First-principles data

Q: What does HSEsol give for a (010)-oriented film of AuSe (thickness ~8 Å, Cu replacing the outermost Au atoms)?
A: The vacuum work function is 5.00 eV.

Q: What does DFT (PBE) give for the (100) surface plane of tetragonal Fe2Si2Y in No. 139 (d_slab = 7.8 Å) (remark: doubtful)?
A: The DOS near EF (about ±0.2 eV) is 1.211 states/eV per atom.

Q: What does DFT (PBEsol) give for Co4HfZrSi3Ge in Amm2?
A: The average bond length from Ge to its 5 closest atoms is 2.302 Å.

Task: estimate the DFT (PBE) result for the (010) surface plane of monoclinic Al2In3P4Sb in No. 8 (d_slab = 4.1 Å).
Answer: E_vac − E_CBM 3.92 eV

Q: What does DFT (r2SCAN) give for the (10-10) surface plane of trigonal CN2Ti3 in No. 164 (d_slab = 5.2 Å)?
A: The DOS near EF (about ±0.2 eV) is 0.452 states/eV per atom.

Task: estimate the DFT (PBE) result for the (111) surface plane of gray tin (Sn) (3.8 Å slab, dangling bonds saturated with H).
Answer: ionization potential 4.74 eV

Task: estimate the DFT (PBE) result for orthorhombic GaInLi2O4 in No. 20.
Answer: density ρ 4.283 g/cc, mean nearest-neighbour (NN) spacing 1.919 Å, unit-cell edge length a 7.745 Å, unit-cell parameter b 8.018 Å, length of lattice vector c 6.554 Å and average bond length from In to its 4 closest atoms 2.074 Å

Task: estimate the DFT (PBE) result for a free-standing 2D crystal of CdI2-type HfSe2 (N = 4 layers).
Answer: ionization potential 5.45 eV